Calculated properties

| compound | space group | method | remark | ΔE relative to the P3m1 ordered structure (6% unlike pairs) [meV/atom] |
|---|---|---|---|---|
| Mo2Se3Te | P-3m1 | r2SCAN | doubtful: it includes the strain energy of another functional's geometry | 1.091 |